First-principles data

ZnCuS$_2$O$_8$ [C2/m, monoclinic], +2.25% biaxial strain parallel to (001) by hybrid DFT (HSE06) → largest on-site spin moment 0.817 μ_B, E(ε) − E(0) 6.024 meV per atom, average in-plane normal stress (+ tensile, − compressive) 3.674 GPa
In$_2$Ba$_3$O$_6$ [I4/mmm, tetragonal], -2.4% biaxial strain parallel to (001) by vdW-DF2 → median photon energy hν for optical transitions 6.641 eV, E(ε) − E(0) 12.48 meV per atom, average in-plane normal stress (+ tensile, − compressive) -4.424 GPa
Ru$_2$B$_3$ [P6$_3$/mmc, hexagonal], +1% biaxial strain parallel to (11$\bar{2}$0) by DFT (r2SCAN) → unit-cell parameter a 2.927 Å, c lattice constant 12.90 Å, density 8.209 g cm⁻³, average nearest-neighbour interatomic distance 2.059 Å, shortest Ru nearest-neighbour distance 2.193 Å, longest Ru–neighbour distance in the first coordination sphere 2.209 Å; vs experiment: unstrained Ru2B3 (hexagonal, P63/mmc): a = 2.905, c = 12.81 Å, density = 8.32 g/cm³ (theoretical density)
ordered PbS$_{0.5}$Se$_{0.5}$, two-dimensional structure by HSEsol (remark: doubtful) → EA 2.84 eV
Pd$_3$Co$_5$ [R3m, rhombohedral], under 10 GPa pressure by DFT (r2SCAN) → theoretical band gap 0.00 eV
Sc$_2$C [P$\bar{3}$m1, trigonal], under 4 GPa pressure by hybrid DFT (HSE06) → mean atomic volume 17.2 Å³/atom
triclinic NbS$_3$, +1.6% biaxial strain parallel to (001) by HSE06+D3 → longest S–neighbour distance in the first coordination sphere 2.679 Å, out-of-plane strain normal to (001) -0.976 %
InMoO$_2$ [R$\bar{3}$m, rhombohedral] by DFT (r2SCAN) → mean atomic volume 13.0 Å³/atom